Compound  Symmetry  Case  Theory  BE relative to the VBM [eV]
cubic Cu3B7O13Cl boracite  -  B 1s  hybrid DFT (HSE06)  189.27
cesium trichlorochromate(II)  C2/c  Cl 2p3/2  hybrid DFT (HSE06)  197.62